Calculated properties

According to r2SCAN+D3(BJ)-ATM, KLiGeF₆ in P312, no. 149 has a volume of 14.1 Å^3/atom.